DFT results

O12Te3W (R-3, #148) by r2SCAN → volume per atom 11.8 Å³ per atom